{"formula": "Cu7Ge", "sg": "Fm-3m, cubic", "case": "shear strain of +0.75% between the [110] and [001] directions", "xc": "GFN1-xTB (tight binding)", "ΔE vs. the undeformed cell [meV/atom]": 0.072, "shear stress σs [GPa]": 0.188}
{"formula": "ScIrNiIn", "sg": "F-43m, cubic", "xc": "TPSS", "density of electronic states g(E) within roughly 0.2 eV on either side of the Fermi level [states/eV per atom]": 0.607, "average Fermi velocity [10⁵ m/s]": 4.670}